Calculated properties

As1 B2 Sb1 (P3m1)
functional: WC
Debye temperature ΘD from the average sound velocity: 543.3 K

Al2 B3 Ga1 P6 (P3m1)
functional: DFT-PBEsol
Debye temperature ΘD from the average sound velocity: 643.6 K

ordered Hf0.5Zr0.5O2 (Pmmn)
functional: r2SCAN+D3(BJ)-ATM
Debye temperature ΘD from the average sound velocity: 434.0 K

ordered TlCl0.5Br0.5 (P4/mmm)
functional: DFT (LDA)
Debye temperature ΘD from the average sound velocity: 144.2 K